DFT results

| Crystal | Method | Intrinsic activation energy of the surface step, from the adsorbed reactant [eV] |
|---|---|---|
| hydrogen transfer from cyclo[CCCHCHCHCH]* to the mixed Si–Ti-terminated C54-TiSi2(131) surface (axes a < b < c), giving cyclo[CCCCHCHCH]* + H* | RPBE//rev-vdW-DF2 | 1.44 |